- AlAsF6 [R-3]: HSE06 calculated smallest direct gap 6.48 eV
- TlFeTe2 [P21/c]: r2SCAN+rVV10 mass per unit volume 6.79 g/cm^3, E_compound − E_competing phases 22 meV per atom, atomisation energy per atom 3.25 eV atom⁻¹
- ZnBe5N4 [Pmmn], (121) slab: r2SCAN surface energy per unit area 0.7 J/m²
- BaCu2S2 [I4/mmm]: AMSET (on r2SCAN's bands) electron mobility in the cell 59.7 cm²/Vs, μp in the cell 5.5 cm²/Vs
- CoB2O4 [Cc]: r2SCAN+U net spin moment 0.0 μB/atom
- Mg5SiP2 [Cc]: r2SCAN+rVV10 mass per unit volume 2.04 g/cm^3, E_compound − E_competing phases 36 meV per atom, atomisation energy per atom 3.17 eV atom⁻¹
- WCu [Pbcm]: r2SCAN average volume per atom 14 Å³ per atom
- Nb3Cr [Pm-3n]: r2SCAN net spin moment 0.5 μB/atom
- ZnS [Pa-3]: r2SCAN calculated band-gap energy 1.8 eV; vs experiment: ZnS (β, F-43m): band gap = 3.6 eV (0 K)
- AgGaAl2 [R-3m], (10-11) slab: r2SCAN WF 4.3 eV
- Ba3Sn4Ge2 [P-3m1], (01-11) slab: r2SCAN WF 3.8 eV
- Tl2YOsO7 [Cmmm]: r2SCAN calculated band-gap energy 0.1 eV
- AuInS2 [Iba2]: r2SCAN+rVV10 formation energy -0.4 eV atom⁻¹
- NaLiMgTe2 [P3m1]: r2SCAN+rVV10 calculated band-gap energy 2.6 eV
- BaAu3GaS4 [Pc]: r2SCAN mass per unit volume 6.72 g/cm^3, E_compound − E_competing phases 21 meV per atom, atomisation energy per atom 3.86 eV atom⁻¹
- ScIn3Se6 [I41/amd]: r2SCAN+rVV10 formation energy -1.0 eV atom⁻¹
- SrLa2ZnO5 [Pnma]: r2SCAN calculated smallest direct gap 3.57 eV
- BiGeNbSe6 [P1]: r2SCAN+rVV10 net spin moment 0.0 μB/atom
- V2Fe2C [P4/nmm]: r2SCAN average volume per atom 11 Å³ per atom
- Ba3Zn2O5 [P-1]: r2SCAN net spin moment 0.0 μB/atom
- Y3InN4 [Cmmm]: HSE06 calculated band-gap energy 1.9 eV
- Fe4CoB3 [Cmcm], (111) slab: r2SCAN WF 5.0 eV
- NiO [P63/mmc]: r2SCAN+U mass per unit volume 6.75 g/cm^3, E_compound − E_competing phases 28 meV per atom; vs experiment: NiO (bunsenite, Fm-3m): density = 6.898 g/cm³ (mineral, specific gravity)
- TiV2S7 [P21/m]: r2SCAN+rVV10 average volume per atom 18 Å³ per atom